Calculated properties

| formula | symmetry | system | functional | remark | smallest-magnitude principal value of the ⁹¹Zr hyperfine tensor [MHz] | ⁹¹Zr hyperfine interaction tensor eigenvalue of second-largest magnitude [MHz] | A(⁹¹Zr) principal value (largest in magnitude) [MHz] |
|---|---|---|---|---|---|---|---|
| monoclinic ZrO2 | No. 14 | vacancy–gallium complex (V_O–Ga_Zr), charge +2, spin 1/2, on the O site with 3 Zr at a mean 2.09 Å, about C1 symmetry, nucleus: Zr with 6 O at 2.02 to 2.20 Å, 2.18 Å from the atom with the most spin | HSE | the isotropic part is numerically unsure by about 3 MHz; the isotropic part lacks core polarization | 12.6 | 13.5 | 14.8 |